First-principles data

compound  space group  functional  Re εr at 633 nm wavelength  imaginary dielectric function ε2(633 nm)
La2Ga2Sn  P4/mbm  r2SCAN  -2.4  27
CaLa5Au6  Immm  r2SCAN  -7.5  16
NaHgSb  P6_3mc  r2SCAN+rVV10  17  19
V3WCr2  P4/mmm  r2SCAN  7.7  30